At the r2SCAN+U level, Ti3O5 [C2/c] shows a maximum local magnetic moment of 0.65 μB, a μ0M of 0.00 T and an energy of the lowest non-ferromagnetic order relative to the ferromagnetic state of -8 meV per magnetic atom.